Calculated properties

rhombohedral Al6As3GaP4 in R3m, no. 160, ε_biax = +2% in the (11-20) plane, all other strains zero
functional: r2SCAN meta-GGA
remark: without LO-TO splitting
top zone-centre optical mode: 450 cm^-1

Ti2TaMoSi4 in Pmm2
functional: PET-OMat-S (machine-learned potential)
remark: without LO-TO splitting
top zone-centre optical mode: 411 cm^-1

orthorhombic Al3PtRhRu in Amm2, no. 38, under biaxial strain of -1.5% in the (001) plane
functional: GGA-PBEsol
remark: without LO-TO splitting
top zone-centre optical mode: 368 cm^-1

TaVCu6Zn4 in I4/mmm, at 20 GPa
functional: r2SCAN meta-GGA
remark: without LO-TO splitting
top zone-centre optical mode: 327 cm^-1

orthorhombic AlGa3N2P2 in Cmm2, no. 35
functional: GGA-PBEsol
remark: doubtful: differences from other cells or methods may come from unequal k-meshes, smearings or other settings; without LO-TO splitting
top zone-centre optical mode: 548 cm^-1

orthorhombic RhSiY2 in Amm2, no. 38
functional: rev-vdW-DF2
remark: without LO-TO splitting
top zone-centre optical mode: 304 cm^-1

trigonal CdSSeZn in P3m1, no. 156, ε_biax = -2.4% in the (0001) plane, all other strains zero
functional: r2SCAN meta-GGA
remark: without LO-TO splitting
top zone-centre optical mode: 350 cm^-1

orthorhombic Ge7Pb in Pmm2, no. 25
functional: GGA-PBEsol
remark: without LO-TO splitting
top zone-centre optical mode: 274 cm^-1

tetragonal Ge3IrSr in I4mm, no. 107
functional: GGA-PBEsol
remark: without LO-TO splitting
top zone-centre optical mode: 243 cm^-1

Os6AlSi in P4/mmm
functional: PET-OMat-S (machine-learned potential)
remark: without LO-TO splitting
top zone-centre optical mode: 285 cm^-1

orthorhombic Li6SnZr in Amm2, no. 38
functional: PET-OMat-S (machine-learned potential)
remark: without LO-TO splitting
top zone-centre optical mode: 364 cm^-1

Mg6Pd2Ga in P-3m1
functional: PET-MAD-S 1.6 (machine-learned potential)
remark: without LO-TO splitting
top zone-centre optical mode: 314 cm^-1

Ag6TeO6 in R-3
functional: GGA-PBEsol
remark: without LO-TO splitting
top zone-centre optical mode: 592 cm^-1

monoclinic Pb6SSe5 in C2/m, no. 12
functional: HISS
remark: without LO-TO splitting
top zone-centre optical mode: 171 cm^-1

Ti in P6/mmm, +1.2% uniaxial strain along [1-100]
functional: PET-MAD-S 1.6 (machine-learned potential)
remark: without LO-TO splitting
top zone-centre optical mode: 218 cm^-1

orthorhombic GaIn4P4Sb in Imm2, no. 44, at 3 gigapascals
functional: r2SCAN meta-GGA
remark: without LO-TO splitting
top zone-centre optical mode: 347 cm^-1